Computed values

bare α-Al2O3(0001), reaction SiH2(NHtBu)2 → SiH2(NHtBu)* + NHtBu* (dissociative adsorption), simulation cell of area 1.37 nm² by r²SCAN+rVV10 (remark: includes a rearrangement of the surface; that state lies past the path's highest saddle) => ΔE_ZPE for reactant adsorption before reaction 0.07 eV
BiSbTe3 [P2/m], Cu on Bi's site, an ordered alloy by r²SCAN+rVV10 => net atomic charge of Cu from Bader analysis, defect charge state -2 0.21 e